Simulation summary

According to rev-vdW-DF2, hydrogen loss from adsorbed CH₂CHCCH (CH₂CHCCH* → CHCHCCH* + H*) on the Mo/Si-terminated (110) slab of tetragonal MoSi₂ (remark: this method missed its lab check) has an activation barrier from the adsorbed reactant of 0.62 eV and an energy of the transition state relative to the gas-phase reactant of -2.80 eV.
At the RPBE//rev-vdW-DF2 level, the reaction SiH2I2* → SiH2I* + I* on Si-terminated TaSi2(10-12) precovered with 3.9 N(CH3)2 per nm² (1.53 nm² cell) (remark: an adsorbed state may be short-lived; it may split as it lands; the layer rearranges into a higher form than its reference, and a lower one may exist; only an estimate, as no saddle converged; the reactant is unbound in this method, so this means little) shows an activation barrier from the adsorbed reactant of 2.31 eV.
According to rev-vdW-DF2, the reaction Rh(MeCp)(chd)* → Rh(cyclo[CH2CHCHCHCHCH])(MeCp)* + H* on Rh(211) precovered with 7.9 NH per nm² (1.78 nm² cell, chd: 1,3-cyclohexadiene) (remark: this method missed its lab check on clean surfaces' barriers; the barrier may be too low, as DFT didn't follow the whole path) has an activation barrier from the adsorbed reactant of 1.95 eV and an energy of the transition state relative to the gas-phase reactant of 0.95 eV.
According to RPBE//rev-vdW-DF2, the reaction Ni(CH2CHCH2)(Cp)* → Ni(CH2CHCH)(Cp)* + H* on Al/Ni-terminated NiAl(110) precovered with 3.0 (Cp) per nm² (surface cell area 1.64 nm²) (remark: the barrier may be too high, as the path starts above the reactants' lowest state; the reactant is unbound in this method, so this means little) has an activation barrier from the adsorbed reactant of 2.49 eV.
At the RPBE//rev-vdW-DF2 level, the reaction Ir(MeCp)(chd)* → Ir(MeCp)* + chd* on Ir(111) precovered with 1.2 (MeCp) per nm² (1.61 nm² cell, chd: 1,3-cyclohexadiene) (remark: the path may rise further; only an estimate, as no saddle converged; the reactant is unbound in this method, so this means little) shows an activation barrier from the adsorbed reactant of 1.79 eV.
At the RPBE//rev-vdW-DF2 level, Si₃H₈(ads) → SiH₃SiH₂(ads) + SiH₃(ads) on the Si-terminated (111) surface of CoSi₂ at a CO precoverage of 3.6 nm⁻² (surface cell area 1.12 nm²) (remark: the reactant is unbound in this method, so this means little) shows an activation barrier from the adsorbed reactant of 1.27 eV.
According to RPBE//rev-vdW-DF2, the reaction chd* → cyclo[CH2CHCHCHCHCH]* + H* on Mo(110) precovered with 3.6 N(CH3)2 per nm² (1.12 nm² cell, chd: 1,3-cyclohexadiene) (remark: the layer rearranges into a higher form than its reference, and a lower one may exist; the reactant is unbound in this method, so this means little) has an activation barrier from the adsorbed reactant of 0.33 eV.
At the rev-vdW-DF2 level, the reaction Al(CH3CH(CH2)CH3)Cl* → Al(CH3CH(CH2)CH3)* + Cl* on Al-terminated Ni2Al3(10-11) (remark: this method missed its lab check) shows an activation barrier from the adsorbed reactant of 0.04 eV.